Calculated properties

vdW-DF2 gives sursassite Mn2Al3Si3O11(OH)3 a B_0 of 122 GPa.